Q: What does DFT (PBEsol) give for a sheet of Ga4TeSe3?
A: The ΔE_mix vs. isostructural 2D GaTe and 2D GaSe is 13.96 meV per atom.

Task: estimate the TPSS result for a sheet of Ga3TeSe2 (remark: doubtful: it includes the strain energy of another functional's geometry).
Answer: ΔE_mix vs. isostructural 2D GaTe and 2D GaSe 8.531 meV per atom